Computed values

monoclinic HfO2 in P21/c, interstitial Ir, net spin 2 μB at charge +5 and 1 μB at charge +4 by HISS (remark: an unsure charge correction; such values missed their lab check) => vertical emission energy if radiative (electron capture at charge +5) 5.25 eV